Computed values

At the PW91 level, B2 AlNi (space group Pm-3m) (uniaxial ε_[111] = +2%, ε⊥ = 0) shows a density of states N(E) averaged over approximately EF ± 0.2 eV of 0.428 states/eV per atom, a mean carrier speed at the Fermi energy of 6.928 10⁵ m/s, an E_strain of 4.452 meV atom⁻¹ and a uniaxial normal stress (compression negative) of 5.721 GPa.
According to PBE, Ir2GaSn intermetallic (space group P-6m2) (remark: doubtful) has a density of states N(E) averaged over approximately EF ± 0.2 eV of 0.380 states/eV per atom.
At the LDA level, Ga2B2N3P (space group Pmm2) (at 8 GPa) shows a density of states N(E) averaged over approximately EF ± 0.2 eV of 0.190 states/eV per atom.
At the PBEsol level, Cr2N (chromium nitride) (space group P-31m) (lattice parameters set to Ta2N values) shows a density of states N(E) averaged over approximately EF ± 0.2 eV of 1.377 states/eV per atom, an electron spin polarization in an energy window around EF of 25.47 % and a maximum site-projected spin moment of 0.634 μB.
At the rSCAN level, PtMoTe4 (space group P2/m) shows a density of states N(E) averaged over approximately EF ± 0.2 eV of 0.606 states/eV per atom.
At the PW91 level, LiLaAg2 intermetallic (space group P4/mmm) (-0.8% uniaxial deformation along [110]) shows a density of states N(E) averaged over approximately EF ± 0.2 eV of 0.674 states/eV per atom, a mean carrier speed at the Fermi energy of 5.157 10⁵ m/s, an E_strain of 0.198 meV atom⁻¹ and a uniaxial normal stress (compression negative) of -0.197 GPa.
At the LDA level, VNbC2 (vanadium niobium carbide) (space group P-6m2) shows a density of states N(E) averaged over approximately EF ± 0.2 eV of 0.930 states/eV per atom, a mean carrier speed at the Fermi energy of 2.710 10⁵ m/s and a maximum site-projected spin moment of 0.002 μB.
At the PBEsol level, A15 Ta3Si shows a density of states N(E) averaged over approximately EF ± 0.2 eV of 1.051 states/eV per atom.
According to PBEsol, Cd2ZnN2 (space group I4/mmm) has a density of states N(E) averaged over approximately EF ± 0.2 eV of 0.096 states/eV per atom, a polycrystalline shear modulus in the Voigt-Reuss-Hill approximation of 28.52 GPa, a Young's modulus (Voigt–Reuss–Hill average) of 78.78 GPa, a c11 of 178.7 GPa, a c12 of 83.26 GPa and a c13 of 67.25 GPa.
According to LDA, Au2CoIn intermetallic (space group P3m1) (lattice parameters set to Au2AgIn values) has a density of states N(E) averaged over approximately EF ± 0.2 eV of 1.021 states/eV per atom, a mean carrier speed at the Fermi energy of 2.573 10⁵ m/s, an electron spin polarization in an energy window around EF of -68.49 % and a maximum site-projected spin moment of 1.616 μB.
According to PBEsol, MnPtNi6 intermetallic (space group P4/mmm) has a density of states N(E) averaged over approximately EF ± 0.2 eV of 1.564 states/eV per atom, an electron spin polarization in an energy window around EF of -32.09 % and a maximum site-projected spin moment of 3.097 μB.
At the BLYP level, Ir2Pt3PdSi3 (iridium platinum palladium silicide) (space group Amm2) (lattice parameters set to Co2Pt3PdSi3 values) shows a density of states N(E) averaged over approximately EF ± 0.2 eV of 0.511 states/eV per atom.
At the GFN1-xTB (tight binding) level, NbWS2Se2 (space group P-6m2) (+1.5% uniaxial strain along [11-20]) shows a density of states N(E) averaged over approximately EF ± 0.2 eV of 0.760 states/eV per atom, an E_strain of 0.024 meV atom⁻¹ and a uniaxial normal stress (compression negative) of 0.959 GPa.
At the PBE+SOC level, ZrCu2Cd intermetallic (space group Fm-3m) shows a density of states N(E) averaged over approximately EF ± 0.2 eV of 0.358 states/eV per atom and a mean carrier speed at the Fermi energy of 5.331 10⁵ m/s.
At the PBEsol level, ZrWHfC3 (space group P3m1) shows a density of states N(E) averaged over approximately EF ± 0.2 eV of 0.253 states/eV per atom.
At the PBEsol level, L12 Pt3Fe (space group Pm-3m) (remark: not the ground state) shows a density of states N(E) averaged over approximately EF ± 0.2 eV of 1.120 states/eV per atom, an electron spin polarization in an energy window around EF of -39.47 %, a polycrystalline shear modulus in the Voigt-Reuss-Hill approximation of 99.82 GPa, a Young's modulus (Voigt–Reuss–Hill average) of 265.4 GPa, a c11 of 358.2 GPa and a c12 of 209.7 GPa.
At the PBEsol level, NbTa3CN3 (space group Cm) (at 12 GPa) shows a density of states N(E) averaged over approximately EF ± 0.2 eV of 0.299 states/eV per atom.
According to AM05, AlCd2 intermetallic (space group I4/mmm) has a density of states N(E) averaged over approximately EF ± 0.2 eV of 0.347 states/eV per atom and a mean carrier speed at the Fermi energy of 12.47 10⁵ m/s.
At the PBEsol level, tetragonal rutile VO2 shows a density of states N(E) averaged over approximately EF ± 0.2 eV of 0.504 states/eV per atom, an electron spin polarization in an energy window around EF of 83.72 % and a maximum site-projected spin moment of 1.022 μB.
According to PBEsol, AlPd6Au (space group P4/mmm) (on the lattice of MgPd6Au) has a density of states N(E) averaged over approximately EF ± 0.2 eV of 0.958 states/eV per atom.
At the LDA level, Pt4MgPb intermetallic (space group P-6m2) (at 10 GPa) shows a density of states N(E) averaged over approximately EF ± 0.2 eV of 0.349 states/eV per atom.
According to r2SCAN+rVV10, Ni2AlAs (nickel aluminum arsenide) (space group Pmc2_1) (+2% biaxial strain parallel to (100)) has a density of states N(E) averaged over approximately EF ± 0.2 eV of 0.346 states/eV per atom.
According to AM05, Nb2W3 intermetallic (space group Fmmm) (+1.5% biaxial strain parallel to (001)) has a density of states N(E) averaged over approximately EF ± 0.2 eV of 0.529 states/eV per atom, an E_strain of 8.574 meV atom⁻¹ and a ⟨σ∥⟩ (tension positive) of 5.529 GPa.
At the PBE level, HfNi2Si2 (space group I4/mmm) (-1.6% biaxial strain in the (001) plane) shows a density of states N(E) averaged over approximately EF ± 0.2 eV of 0.569 states/eV per atom, an E_strain of 5.129 meV atom⁻¹ and a ⟨σ∥⟩ (tension positive) of -3.736 GPa.